DFT results

NbScC₂ (R3̄m); PET-OMat-S (machine-learned potential); bulk modulus K 221 GPa
ordered MgPbP₀.₅As₁.₅ (C2); HSE06; calculated band gap 0.57 eV
Mo2TiSi3 (Amm2); GGA-PBEsol; θD from the mean sound velocity 573.5 K
YLi₂SbTe₃Se (Pm); GGA-PBEsol; ΔHf -0.95 eV per atom
1T-HfS₂ (P3̄m1), biaxially strained by +0.75% in the (0001) plane; r2SCAN+D3(BJ); average volume per atom 22.4 A^3/atom
ZnMnLa₆N₂ (I4/mmm); TM; net magnetic moment μ 0.37 μ_B/atom
Al5P3As2 (Imm2); GGA-PBEsol (remark: doubtful); static εr 10.9
RhLaAsO (P4/nmm); r²SCAN; near-Fermi-level density of states (DOS, window half-width ≈ 0.2 eV) 0.537 states/eV per atom
tetragonal rutile VO₂, at p = 10 GPa; WC; near-Fermi-level density of states (DOS, window half-width ≈ 0.2 eV) 0.496 states/eV per atom; spin polarization near the Fermi level 79.81 %; maximum spin magnetic moment on a single atom 0.869 μ_B
orthorhombic ZnGeN₂ (Pna2₁), -2% [100] uniaxial strain; r²SCAN; static εr 9.9
AlPd₂LaMg (I4̄m2); optB88-vdW; ΔHf -0.80 eV per atom
ordered TiNiGe₀.₅Si₀.₅ (P4mm); r2SCAN-L; average volume per atom 13.7 A^3/atom
Al3N2P (P3m1), +4.5% shear strain between [0001] and [11-20]; HISS; strain-induced change in total energy 6.124 meV/atom; σ_shear 3.330 GPa
ordered AlP₀.₅As₀.₅ (P4̄m2), +2.4% [001] uniaxial strain; GFN1-xTB (tight binding); strain-induced change in total energy 2.385 meV/atom; uniaxial stress (tension positive) 1.538 GPa
ordered CdS₀.₂₅Se₀.₅Te₀.₂₅ (P4̄m2); Stillinger-Weber (force field); average volume per atom 28.4 A^3/atom
TaZn2 (I4/mmm); r²SCAN; calculated band gap 0.00 eV